Calculated properties

FePtPd3Ni3 [P-4m2], +0.75% shear strain between [001] and [100] | DFT-PBE | density of states within about 0.2 eV of the Fermi level 1.257 states/eV per atom | spin polarisation near the Fermi level -68.13 % | largest spin moment on one atom 3.149 μB | energy relative to the unstrained cell 0.203 meV/atom | shear stress 0.643 GPa